Computed values

CdZnAlSbTe2 in Cm was studied in r2SCAN, where its energy of formation equals -0.5 eV per atom.

Mn3Ga2Al in P4/mmm was studied in r2SCAN, where its net moment equals 0.0 μB per atom.

MgNiGe in Pnma was studied in r2SCAN with spin-orbit coupling, where its inversion energy by r2SCAN (negative if inverted) equals -0.42 eV.

Within r2SCAN, Cd2GeSiP4 in I-4 is found to have a density of 4.27 g/cm³, an energy above competing phases of 0 meV/atom and a cohesive energy of 3.26 eV/atom.

Fe4GeAs3 in R3 was studied in r2SCAN, where its energy of formation equals 0.1 eV per atom.

Within r2SCAN, Zn2AlO2N in Cmc21 is found to have a density of 5.01 g/cm³, an energy above competing phases of 37 meV/atom and a cohesive energy of 4.49 eV/atom.

the Rb2Te5 (1 1 0) surface in C2/m was studied in r2SCAN, where its ionization potential equals 3.8 eV.

Within AMSET (on HSE06's bands), kesterite Ag2ZnSnTe4 is found to have a mobility of electrons in the photodiode of 1723.2 cm²/(V s) and a mobility of holes in the photodiode of 173.8 cm²/(V s).

Nd6Zn5 in I4/mmm was studied in r2SCAN (remark: 4f levels left out), where its calculated band gap equals 0.0 eV.

the LiMgIn (0001) surface in P3m1 was studied in r2SCAN, where its surface energy equals 0.6 J/m².

Within r2SCAN, BaRuB in P4/nmm is found to have a lowest plasma frequency of any direction of 0.74 eV, a highest plasma frequency of any direction of 3.03 eV, a resistivity times mean free path of 27.5 10⁻¹⁶ Ω m², a resistivity times mean free path, along the best axis of 19.1 10⁻¹⁶ Ω m², a resistivity times mean free path, along the worst axis of 229.0 10⁻¹⁶ Ω m² and a root-mean-square Fermi velocity of 3.36 10⁵ m/s.

WAlB in Cmcm was studied in r2SCAN, intrinsic part, bands filled at 300 K, where its spin Hall conductivity in r2SCAN with the spin along its own flow equals 160 ħ/e S/cm and its spin Hall conductivity in r2SCAN equals -233 ħ/e S/cm.